Q: What does HSE give for Al on Hf's site next to Ta on Hf's site in HfO2 (Pca21) (charge -1, spin 1/2, about C1 symmetry, nucleus: Hf with 7 O at 2.02 to 2.28 Å, 3.42 Å from the atom with the most spin) (remark: hardly checked against measurements for such a metal; the electron may be partly the host's own; the isotropic part lacks core polarization)?
A: The principal ¹⁷⁷Hf hyperfine value (smallest in size) is 12.3 MHz, the principal ¹⁷⁷Hf hyperfine value (middle in size) is 12.5 MHz and the principal ¹⁷⁷Hf hyperfine value (largest in size) is 13.4 MHz.